First-principles data

We ran rev-vdW-DF2 on CH<sub>3</sub>NH<sub>2</sub> on Co(0001) (remark: this method missed its lab check on binding energies) and found that its Gibbs free energy change on adsorption (harmonic) at 200 °C and 10 Pa is 0.18 eV, its Gibbs free energy change on adsorption (harmonic) at 300 °C and 10 Pa is 0.43 eV and its Gibbs free energy change on adsorption (harmonic) at 400 °C and 10 Pa is 0.67 eV. We ran r2SCAN-D4/SMD//B3LYP-D4 on the hydrolysis of the Ge-Ge bond in Ge(GeH<sub>3</sub>)F<sub>2</sub>-GeH<sub>3</sub> (a cluster model of germanium) in aqueous solution (3 additional explicit water molecules, pure water, associative pathway, not the lowest one found) (remark: this method missed its lab check; ωB97M-V's barriers for Ge and SiGe are far above those from measured etch rates) and found that its maximum Gibbs energy rise from the reactants or any minimum to a later transition state at 25 °C is 137.4 kJ/mol. When gaseous RuBr2 (name: ruthenium dibromide) is calculated with ωB97M-V//ωB97X-D3(BJ), the energy change of the anion on relaxation from the neutral geometry is -0.08 eV. We ran a mean-field microkinetic model on rev-vdW-DF2 (worse than guessing on published processes) on the AB-type thermal ALD process for Ir on Ir(111) (A = Ir(butadiene)Cp, B = O<sub>2</sub>) (doses: 10 Pa for 2 s then 100 Pa for 10 s, with 5 s purges) (remark: this model missed its lab check; the model has no sink for the precursor's carbon, so any that stays limits growth; no sign that the precursor is stable; rests on which adsorbates are assumed to crowd each other; the precursor may go on decomposing, so the real window may end far lower; the film may be impure; near this end, the outcome rests on a by-product's vapour pressure, which is very unsure; near this end, etching may be this functional's error) and found that its upper edge of the ALD window within the scanned range of 50 to 400 °C is 375 °C.